Computed values

W in #229, vacancy-mediated migration of Bi, W-site substitutional–vacancy pair, vacancy also on the W site
functional: r2SCAN meta-GGA
Bader charge on Bi at the saddle point: -0.23 e
μ(Bi) at the transition state: 0 Bohr magnetons
relaxation volume ΔV$_{rel}$ at the transition state: 1.7 Å3
nearest bismuth-tungsten distance at the transition state: 2.79 angstrom

MoN in Pnma, Bi migration by the vacancy mechanism, on Mo's site, paired with a vacancy of Mo, axes b < c < a
functional: r2SCAN meta-GGA
remark: a structure wasn't relaxed in its final electronic state
net atomic charge of Bi from Bader analysis, lowest-energy state: 1.49 e
μ(Bi) in the lowest-energy state: 0 Bohr magnetons
relaxation volume Ω$_{rel}$ of the lowest-energy state: 6.8 Å3
shortest Bi-N distance in the lowest-energy state: 2.24 angstrom
shortest Bi-Mo distance in the lowest-energy state: 2.76 angstrom

one Bi interstitial in porous carbon-doped oxide (SiCOH) with a methyl-to-Si ratio of 2/3, q = 0, average of the lowest-energy sites of the cells
functional: r2SCAN meta-GGA
remark: the glass is a bond-switching model
Bader charge on the Bi atom: 0.07 e
total spin moment of the cell: 3 Bohr magnetons

diamond-cubic Ge, complex formed by the F interstitial and a Bi substitutional, at the measured lattice, charge 0, atom: Bi with 4 Ge at 2.68 to 2.80 Å, part of the defect
functional: r2SCAN meta-GGA
ground-state Bader charge of Bi: 0.03 e